LaLu3O6 in Cm
functional: PBEsol+D3(BJ)
remark: doubtful: it includes the strain energy of another functional's geometry
Lu2O3–La2O3 mixing energy (P-3m1 endmembers as reference): 29.74 meV/atom

La3LuO6 in Cm
functional: HSE06
remark: doubtful: the cell and its end members may not have kept one structure
Lu2O3–La2O3 mixing energy (P-3m1 endmembers as reference): 29.86 meV/atom